| Crystal | Space group | Theory | Result |
|---|---|---|---|
| Sc2TaNbO8 | C2, #5 | DFT-PBE | density 6.032 g/cm³; mean distance to the nearest neighbour 1.943 Å; lattice constant a 6.822 Å; lattice constant b 10.74 Å; lattice constant c 4.967 Å; β of the conventional cell 131.9 ° |
| Cs4SnPbCl12 | P4/mmm, #123 | DFT-PBEsol | density 3.828 g/cm³; mean distance to the nearest neighbour 2.752 Å; lattice constant a 7.328 Å; lattice constant c 10.36 Å; mean distance from Pb to its 6 nearest neighbours 2.537 Å; mean distance from Sn to its 6 nearest neighbours 2.449 Å |